Simulation summary

According to HSE06, Si on Y's site next to Zr on Y's site in cubic Y2O3 (Ia-3) (in its lowest form at each charge) (remark: the pair may not be bound; its two charges lie on unlike sites or axes; not checked against measurements) has an E(2+/0) - E_VBM of 4.36 eV, a linear pressure coefficient of ε(+2/0) − E_VBM of 29 meV/GPa and a pressure coefficient of the (+2/0) transition level relative to the conduction band, as depth below the CBM of 0 meV/GPa.
At the r2SCAN level, a Ga atom (bonded to 4 O; 2.52 Å from the defect) at an O vacancy (charge 0; the missing O was bonded to 2 Ga and 1 Zn; nearest metals Ga at 1.6 Å, Zn at 1.8 Å, Ga at 2.3 Å, Ga at 2.5 Å and Zn at 3.4 Å) in amorphous Ga-Zn-O with Ga:Zn = 2:1 (remark: such values missed their lab check; a learned potential made the glass) shows a nuclear quadrupole coupling constant C_Q of ⁷¹Ga of 14.2 MHz and a η (EFG) of 0.86.
At the PBEsol ΔSCF on r2SCAN+rVV10 geometries level, a surface Ge atom (bonded to 3 Ge, and to Mg of the adsorbate; 0.1 Å above the adsorbate-free surface's top heavy atom) beside the adsorbed product of the step Ge-H* + MgCp2 → Ge-Mg(C5H5)* + CpH on Ge(100)-(2×1), with one H on each dimer atom (coverage 0.78 per nm²) (remark: its lab check passed, but had no case like this; a 3p hole stands in for the 3d one; the product may have lower forms) shows a Ge 3d5/2 core-level binding energy (CLBE, from the surface's pre-adsorption vacuum level, aligned to one measured peak) of 33.45 eV and a Ge 3d5/2 binding energy shift relative to the substrate peak of -0.25 eV.
At the r2SCAN molecular dynamics level, the recoil ejection of Cu from the surface of Cu(100) without adsorbates (cell 1.01 nm², 0 K, top Cu atom (the highest in the slab, 8 Cu-Cu bonds to the surface) recoiling with 8.799 eV at 50° from the outward normal, azimuth random and open, single trajectory) (remark: may be off, as the trajectory didn't conserve energy well) shows a perpendicular kinetic energy E⊥ of Cu at 15.43 fs of 3.42 eV, a perpendicular kinetic energy E⊥ of Cu at 32.56 fs of 3.58 eV, a perpendicular kinetic energy E⊥ of Cu at 46.33 fs of 3.49 eV, a perpendicular kinetic energy E⊥ of Cu at 62.44 fs of 2.92 eV, a perpendicular kinetic energy E⊥ of Cu at 81.45 fs of 2.16 eV and a perpendicular kinetic energy E⊥ of Cu at 101.61 fs of 1.46 eV.
According to LAK on r2SCAN geometries, an O atom (bonded to 3 In and 1 Zn at 2.04 to 2.24 Å) in amorphous In-Zn oxide (In:Zn = 2:1) (defect-free, quenched sample 3) (remark: such values missed their lab check; a learned potential made the glass) has a ¹⁷O C_Q of -1.14 MHz.
At the r2SCAN with half a core hole level, the mean spectrum of 8 random O atoms in amorphous oxide with a metal composition of In:Ga:Zn = 2:1:3 (pristine, quenched model 5, 1 eV broadening, energies calibrated against the measured ZnO peak) (remark: not checked against measurements; a learned potential made the glass) shows an absolute height of the 1st of 2 peaks in the oxygen K-edge absorption spectrum of 0.95 Mb and a σ_peak (O K-edge, 2nd of 2 peaks) of 1.00 Mb.
According to LAK on r2SCAN geometries, a Ga atom (bonded to 4 O; to 5 O without the defect; 2.80 Å from the defect) at an O vacancy (charge 0; the missing O was bonded to 1 In and 2 Ga; nearest metals Ga at 1.6 Å, In at 1.7 Å, Ga at 2.8 Å, Ga at 3.2 Å and Ga at 3.6 Å) in amorphous oxide with a metal composition of In:Ga:Zn = 2:3:1 (remark: such values missed their lab check; a learned potential made the glass; includes a lasting rearrangement of the glass) has a nuclear quadrupole coupling constant C_Q of ⁷¹Ga of -16.4 MHz.
At the PBEsol ΔSCF on r2SCAN+rVV10 geometries level, a C atom (bonded to 3 H and C; 2.2 Å above the adsorbate-free surface's top heavy atom) of intact adsorbed iPrOH on dehydrated amorphous SiO2 with strained, exposed Si sites and 1.4 free OH/nm² (adsorbate coverage of 0.69 per nm²) (remark: not checked against measurements; one small patch, and a learned potential made the glass; the surface is metastable, as it has a lower form; at best metastable, as a reacted form is lower) shows a C 1s core-level shift (CLS) relative to C bonded to 3 H and C in gas-phase iPrOH, averaged over 2 such atoms of 1.25 eV.
According to optB88-vdW//rev-vdW-DF2, the reaction Ni(dmap)2* → Ni(dmap)* + dmap* on Al/Ni-terminated NiAl(110) precovered with 1.8 dmap per nm² (1.64 nm² cell, dmap: 1-dimethylamino-2-propoxide) (remark: the same calculation in rev-vdW-DF2 missed its lab check on clean surfaces' barriers; the layer rearranges into a higher form than its reference, and a lower one may exist; the search may have missed a lower arrangement of the layer; DFT didn't follow the whole path) has an activation barrier relative to the adsorbed reactant of 0.84 eV.
At the LAK on r2SCAN geometries level, a Ga atom (bonded to 5 O at 1.86 to 2.03 Å) in amorphous Ga-Zn-O with Ga:Zn = 1:2 (defect-free quenched configuration #4) (remark: such values missed their lab check; a learned potential made the glass) shows a nuclear quadrupole coupling constant C_Q of ⁷¹Ga of -12.9 MHz.
At the PBEsol ΔSCF on HSE06 geometries level, an O atom (bonded to 3 Hf at 2.01 to 2.22 Å; 2.3 Å from the defect's centre; 2.3 Å into the amorphous HfO2 from the interface) at an O vacancy with added H (charge -1; 1.5 Å into the amorphous HfO2 from the interface) in a stack of amorphous HfO2 film on amorphous SiO2 (remark: atoms' shifts narrowly missed their lab check; one small model of the interface) shows an O 1s BE shift (reference: mean peak position inside the amorphous HfO2, defect absent) of 0.34 eV, an O 1s binding energy shift due to initial-state effects, relative to the line averaged over the interior of the amorphous HfO2 before the defect is introduced of 0.32 eV and an O 1s binding energy shift arising from final-state effects, relative to the average line inside the amorphous HfO2 in the absence of the defect of 0.02 eV.
At the RPBE//rev-vdW-DF2 level, the reaction H2* → 2 H* on Al-terminated Al3Ta(110) precovered with 6.5 I per nm² (1.4 nm² cell) (remark: the surface itself rearranges; the layer rearranges into a lower form than its reference; the layer has a lower arrangement that the search missed; the layer rearranges into a higher form than its reference, and a lower one may exist; the saddle is mainly another motion than the bond's breaking) shows a reverse activation energy relative to the separately adsorbed products of 0.95 eV.
At the PBEsol on r2SCAN geometries level, Li diffusion by exchange with a vacancy in RuSi (Pm-3m) (at a Ru lattice site with a paired Ru vacancy, rich limits bounded by the pure elements or by spontaneously forming vacancies, no competing compounds included) (remark: the same calculation in r2SCAN missed its lab check; an upper bound; sensitive to the numerical settings; diffusion in real samples may be far faster) shows an activation energy for diffusion including vacancy formation in the ruthenium-rich limit of 5.24 eV and an activation energy for diffusion including vacancy formation in the silicon-rich limit of 4.32 eV.
At the r2SCAN+rVV10 level, a CuInP2S6-type monolayer of CuLaP2Se6 (uniform polarization reversal at fixed lattice) (remark: not checked against measurements) shows a polarisation switching barrier of 108.67 meV per 10-atom cell.
According to optB88-vdW//rev-vdW-DF2, Ir(EtCp)(cod) adsorbed on Ir(211) precovered with 7.7 NH per nm² (1.82 nm² cell, cod: 1,5-cyclooctadiene) (remark: the same calculation in rev-vdW-DF2 missed its lab check on clean surfaces; an adsorbed state may be short-lived; an adsorbate's ring lies on the surface, and has nearly left its metal; it binds differently on the clean surface) has an E_ads − E_ads(clean surface), positive if weaker of 2.82 eV.
At the PBEsol ΔSCF on r2SCAN+rVV10 geometries level, a surface Hf atom (bonded to 4 O, and to 2 O of the adsorbate; 0.8 Å below the adsorbate-free surface's top heavy atom) beside intact adsorbed Mo(CO)6 on clean m-HfO2(001) (adsorbate coverage of 0.95 per nm²) (remark: its lab check passed, but had no case like this; the surface is metastable, as it has a lower form; a bond of the surface opens; less sure, as electrons probably drifted into a level that the hole pulls down; less sure for a transition metal in a compound) shows a Hf 4f7/2 binding energy shift relative to the substrate peak of 0.16 eV.